Computed values

At the r2SCAN+rVV10 level, orthorhombic magnesium cadmium sulfide (MgCd$_2$S$_3$) (Imm2, orthorhombic) shows a maximum directional lattice thermal conductivity at room temperature from the Boltzmann transport equation with r2SCAN of 10.11 W/(m K).

At the DFT (r2SCAN) level, monoclinic sodium indium tungsten oxide (NaInW$_2$O$_8$) (P2/c, monoclinic) shows a maximum directional lattice thermal conductivity at room temperature from the Boltzmann transport equation with r2SCAN of 5.45 W/(m K).

At the DFT (r2SCAN) level, In3GaO6 (R3) (temperature: 300) shows a maximum directional lattice thermal conductivity at room temperature from the Boltzmann transport equation with r2SCAN of 10.78 W/(m K), an average lattice thermal conductivity κ$_L$ at room temperature without isotope scattering (Boltzmann transport equation, r2SCAN) of 10.67 W/(m K), a four-phonon scattering rate of heat-carrying phonons normalized to their total rate at room temperature (Boltzmann equation, r2SCAN functional) of 3.9 %, a phonon mean-free-path at a normalised accumulated thermal conductivity of 0.5 at room temperature (Peierls–Boltzmann equation, r²SCAN) of 85.0 nm, a lattice contribution to the thermal conductivity along a at room temperature (Boltzmann transport, r2SCAN functional) of 10.78 W/(m K) and a BTE-calculated b-direction phonon thermal conductivity κ$_{ph}$ at room temperature in r2SCAN of 10.78 W/(m K).

At the DFT (r2SCAN) level, Ba3W2O9 (R-3c) shows a maximum directional lattice thermal conductivity at room temperature from the Boltzmann transport equation with r2SCAN of 1.70 W/(m K).

According to DFT (r2SCAN), monazite-type BiPO$_4$ (P2$_1$/c, monoclinic) has a maximum directional lattice thermal conductivity at room temperature from the Boltzmann transport equation with r2SCAN of 1.75 W/(m K).

According to r2SCAN+rVV10, Cs2Zn3SnP4 (Cm) has a maximum directional lattice thermal conductivity at room temperature from the Boltzmann transport equation with r2SCAN of 2.81 W/(m K).

According to DFT (r2SCAN), CdAsP (Pna21) (temperature: 300) has a maximum directional lattice thermal conductivity at room temperature from the Boltzmann transport equation with r2SCAN of 7.48 W/(m K), an average lattice thermal conductivity κ$_L$ at room temperature without isotope scattering (Boltzmann transport equation, r2SCAN) of 7.07 W/(m K), a four-phonon scattering rate of heat-carrying phonons normalized to their total rate at room temperature (Boltzmann equation, r2SCAN functional) of 8.7 %, a phonon mean-free-path at a normalised accumulated thermal conductivity of 0.5 at room temperature (Peierls–Boltzmann equation, r²SCAN) of 262.5 nm, a lattice contribution to the thermal conductivity along a at room temperature (Boltzmann transport, r2SCAN functional) of 6.61 W/(m K) and a BTE-calculated b-direction phonon thermal conductivity κ$_{ph}$ at room temperature in r2SCAN of 6.85 W/(m K).

At the r2SCAN+rVV10 level, β-NaFeO2-type GaLiS$_2$ shows a maximum directional lattice thermal conductivity at room temperature from the Boltzmann transport equation with r2SCAN of 13.11 W/(m K).

According to r2SCAN+rVV10, monoclinic SnCdAg$_2$Te$_3$S (Cm, monoclinic) has a maximum directional lattice thermal conductivity at room temperature from the Boltzmann transport equation with r2SCAN of 0.78 W/(m K).

According to r2SCAN+rVV10, monoclinic PS$_2$ (P2$_1$, monoclinic) has a maximum directional lattice thermal conductivity at room temperature from the Boltzmann transport equation with r2SCAN of 2.24 W/(m K).

At the r2SCAN+rVV10 level, monoclinic magnesium cadmium selenide (Mg$_2$CdSe$_3$) (Cc, monoclinic) shows a maximum directional lattice thermal conductivity at room temperature from the Boltzmann transport equation with r2SCAN of 5.67 W/(m K).

According to DFT (r2SCAN), orthorhombic lanthanum lutetium oxide (LaLuO$_3$) (Pnma, orthorhombic) has a maximum directional lattice thermal conductivity at room temperature from the Boltzmann transport equation with r2SCAN of 2.93 W/(m K) and an increase in κ$_L$ from natural abundance to isotopically pure at room temperature in r2SCAN of 0.13 %.

According to r2SCAN+rVV10, SiSe2 (P-3m1) has a maximum directional lattice thermal conductivity at room temperature from the Boltzmann transport equation with r2SCAN of 19.34 W/(m K).

According to DFT (r2SCAN), tetragonal zinc indium aluminum telluride (ZnInAlTe$_4$) (I$\bar{4}$, tetragonal) has a maximum directional lattice thermal conductivity at room temperature from the Boltzmann transport equation with r2SCAN of 5.38 W/(m K).

At the r2SCAN+rVV10 level, Er3GaS6 (Cmc21) shows a maximum directional lattice thermal conductivity at room temperature from the Boltzmann transport equation with r2SCAN of 4.30 W/(m K).

At the r2SCAN+rVV10 level, tetragonal aluminum tin telluride (Al$_2$SnTe) (I$\bar{4}$2d, tetragonal) shows a maximum directional lattice thermal conductivity at room temperature from the Boltzmann transport equation with r2SCAN of 19.28 W/(m K).

At the r2SCAN+rVV10 level, Ca4TeSe3 (R3m) shows a maximum directional lattice thermal conductivity at room temperature from the Boltzmann transport equation with r2SCAN of 2.95 W/(m K).

According to DFT (r2SCAN), orthorhombic Ta$_2$CaO$_6$ has a maximum directional lattice thermal conductivity at room temperature from the Boltzmann transport equation with r2SCAN of 9.80 W/(m K).

At the DFT (r2SCAN) level, tetragonal InCuSiSe$_4$ (I$\bar{4}$, tetragonal) shows a maximum directional lattice thermal conductivity at room temperature from the Boltzmann transport equation with r2SCAN of 6.28 W/(m K).

According to r2SCAN+rVV10, tetragonal MgGeP$_2$ (I$\bar{4}$2d, tetragonal) has a maximum directional lattice thermal conductivity at room temperature from the Boltzmann transport equation with r2SCAN of 24.81 W/(m K).

Experimentally, Bi2Te3 (R-3m) has a thermal conductivity of 2 W/(m K) (single crystal, 2.3e+19 carriers per cm³, in the basal plane, 300 K, n-type). At the r2SCAN+rVV10 level, rhombohedral Bi2Te3 (R-3m) (temperature: 300, grain: 50) shows a maximum directional lattice thermal conductivity at room temperature from the Boltzmann transport equation with r2SCAN of 2.21 W/(m K), an average lattice thermal conductivity κ$_L$ at room temperature without isotope scattering (Boltzmann transport equation, r2SCAN) of 1.73 W/(m K), a four-phonon scattering rate of heat-carrying phonons normalized to their total rate at room temperature (Boltzmann equation, r2SCAN functional) of 8.8 %, a phonon mean-free-path at a normalised accumulated thermal conductivity of 0.5 at room temperature (Peierls–Boltzmann equation, r²SCAN) of 24.1 nm, a lattice contribution to the thermal conductivity along a at room temperature (Boltzmann transport, r2SCAN functional) of 2.21 W/(m K) and a BTE-calculated b-direction phonon thermal conductivity κ$_{ph}$ at room temperature in r2SCAN of 2.21 W/(m K).

At the r2SCAN+rVV10 level, ZnBeTe2 (I-42d) (temperature: 300) shows a maximum directional lattice thermal conductivity at room temperature from the Boltzmann transport equation with r2SCAN of 17.13 W/(m K), an average lattice thermal conductivity κ$_L$ at room temperature without isotope scattering (Boltzmann transport equation, r2SCAN) of 17.70 W/(m K), a four-phonon scattering rate of heat-carrying phonons normalized to their total rate at room temperature (Boltzmann equation, r2SCAN functional) of 9.8 %, a phonon mean-free-path at a normalised accumulated thermal conductivity of 0.5 at room temperature (Peierls–Boltzmann equation, r²SCAN) of 203.3 nm, a lattice contribution to the thermal conductivity along a at room temperature (Boltzmann transport, r2SCAN functional) of 17.13 W/(m K) and a BTE-calculated b-direction phonon thermal conductivity κ$_{ph}$ at room temperature in r2SCAN of 17.13 W/(m K).

At the DFT (r2SCAN) level, RbTbTe2 (rubidium terbium telluride) (R-3m) shows a maximum directional lattice thermal conductivity at room temperature from the Boltzmann transport equation with r2SCAN of 2.66 W/(m K) and an increase in κ$_L$ from natural abundance to isotopically pure at room temperature in r2SCAN of 0.97 %.

At the DFT (r2SCAN) level, CuBe2GaTe4 (I-4) (temperature: 300) shows a maximum directional lattice thermal conductivity at room temperature from the Boltzmann transport equation with r2SCAN of 18.16 W/(m K), an average lattice thermal conductivity κ$_L$ at room temperature without isotope scattering (Boltzmann transport equation, r2SCAN) of 18.51 W/(m K), a four-phonon scattering rate of heat-carrying phonons normalized to their total rate at room temperature (Boltzmann equation, r2SCAN functional) of 9.0 %, a phonon mean-free-path at a normalised accumulated thermal conductivity of 0.5 at room temperature (Peierls–Boltzmann equation, r²SCAN) of 226.6 nm, a lattice contribution to the thermal conductivity along a at room temperature (Boltzmann transport, r2SCAN functional) of 18.16 W/(m K) and a BTE-calculated b-direction phonon thermal conductivity κ$_{ph}$ at room temperature in r2SCAN of 18.16 W/(m K).

According to DFT (r2SCAN), SrUO4 (R-3m) has a maximum directional lattice thermal conductivity at room temperature from the Boltzmann transport equation with r2SCAN of 8.16 W/(m K).

According to DFT (r2SCAN), tetragonal CaLi$_2$GeO$_4$ (I$\bar{4}$2m, tetragonal) has a maximum directional lattice thermal conductivity at room temperature from the Boltzmann transport equation with r2SCAN of 8.68 W/(m K).

At the DFT (r2SCAN) level, monoclinic calcium aluminum oxide (CaAl$_2$O$_4$) (P2$_1$/m, monoclinic) shows a maximum directional lattice thermal conductivity at room temperature from the Boltzmann transport equation with r2SCAN of 21.60 W/(m K).

At the DFT (r2SCAN) level, monoclinic Ga$_8$O$_{18}$B$_4$ (Cm, monoclinic) shows a maximum directional lattice thermal conductivity at room temperature from the Boltzmann transport equation with r2SCAN of 7.26 W/(m K) and an increase in κ$_L$ from natural abundance to isotopically pure at room temperature in r2SCAN of 0.56 %.

According to r2SCAN+rVV10, SiSe (P21/c) (temperature: 300) has a maximum directional lattice thermal conductivity at room temperature from the Boltzmann transport equation with r2SCAN of 14.87 W/(m K), an average lattice thermal conductivity κ$_L$ at room temperature without isotope scattering (Boltzmann transport equation, r2SCAN) of 8.98 W/(m K), a four-phonon scattering rate of heat-carrying phonons normalized to their total rate at room temperature (Boltzmann equation, r2SCAN functional) of 17.9 %, a phonon mean-free-path at a normalised accumulated thermal conductivity of 0.5 at room temperature (Peierls–Boltzmann equation, r²SCAN) of 18.8 nm, a lattice contribution to the thermal conductivity along a at room temperature (Boltzmann transport, r2SCAN functional) of 1.57 W/(m K) and a BTE-calculated b-direction phonon thermal conductivity κ$_{ph}$ at room temperature in r2SCAN of 14.87 W/(m K).

At the r2SCAN+rVV10 level, trigonal La$_2$SeS$_2$ (P$\bar{3}$m1, trigonal) shows a maximum directional lattice thermal conductivity at room temperature from the Boltzmann transport equation with r2SCAN of 3.75 W/(m K).

According to r2SCAN+rVV10, Sr2Bi2Se5 (P-3m1) has a maximum directional lattice thermal conductivity at room temperature from the Boltzmann transport equation with r2SCAN of 2.57 W/(m K).

At the DFT (r2SCAN) level, cubic calcium yttrium oxide (CaY$_2$O$_4$) (Fd$\bar{3}$m, cubic) shows a maximum directional lattice thermal conductivity at room temperature from the Boltzmann transport equation with r2SCAN of 16.72 W/(m K) and an increase in κ$_L$ from natural abundance to isotopically pure at room temperature in r2SCAN of 0.22 %.